Calculated properties

MnInMoF6 (space group P-31c), at 300 K by r2SCAN+U → lattice thermal conductivity 0.83 W/(m K), isotopically pure lattice thermal conductivity 0.83 W/(m K), lattice thermal conductivity in 100 nm grains 0.80 W/(m K), lattice thermal diffusivity 0.40 mm²/s, isochoric heat capacity 2.06 MJ/(m³ K), heat capacity weighted anharmonic linewidth percent of frequency 7.3
TiB (space group Pnma), B 1s core level, reference: ZrB2, in space group 191 by r²SCAN → binding energy from the Fermi level 186.45 eV, binding energy shift -1.45 eV, initial state part of the shift -1.22 eV, screening part of the shift -0.23 eV
tetragonal LaAgOTe (space group P4/nmm) by r2SCAN+SOC → undoped conductivity over relaxation time (900 K) 0.00017 ×10¹⁸ per Ω m s
Ba4PdP2 (space group I-42d), at 300 K by r2SCAN+rVV10 → lattice thermal conductivity (a) 1.2 W/(m K), lattice thermal conductivity (b) 1.2 W/(m K), lattice thermal conductivity (c) 1.4 W/(m K)
tetragonal Ca2FeAlAsO3 (space group P4/nmm) by r²SCAN → volume 13 Å³/atom
tetragonal distrontium stannate (space group P4_2/ncm) by r²SCAN → rms displacement at 298 K (Sr, c) 0.070 Å, rms displacement at 298 K (Sr, perpendicular to c) 0.091 Å, rms displacement at 298 K (Sn, c) 0.063 Å, rms displacement at 298 K (Sn, perpendicular to c) 0.055 Å, rms displacement at 298 K (O, c) 0.098 Å, rms displacement at 298 K (O, perpendicular to c) 0.103 Å
trigonal Ag2GeTeO6 (space group P-31c) by r²SCAN → mean on site force constant (Ag) 50 N/m, mean on site force constant (Ge) 415 N/m, mean on site force constant (Te) 694 N/m, mean on site force constant (O) 231 N/m
Y2WO6 (space group P2/c) by r²SCAN → rms displacement along one axis at 0 K (Y) 0.035 Å, rms displacement along one axis at 0 K (W) 0.026 Å, rms displacement along one axis at 0 K (O) 0.054 Å
monoclinic silver manganese fluoride (AgMnF4) (space group P2_1/c) by r2SCAN+U → magnetic moment 0.7 μB/atom
orthorhombic calcium oxide (CaO3) (space group Aea2) by r²SCAN → largest shear thickness coupling k2 15.3 %, largest clamped film e31f 0.94 C/m², largest harvesting figure 14.1 GPa
La3PdO6 (space group R-3), at 600 K by r²SCAN → frequency below which heat is carried in 100 nm grains (50%) 54 cm-1, frequency below which heat is carried in 100 nm grains (90%) 162 cm-1
monoclinic strontium tantalum nitride (Sr2TaN3) (space group C2/c), at 600 kelvin by r²SCAN → frequency below which heat is carried (50%) 48 cm-1, frequency below which heat is carried (90%) 230 cm-1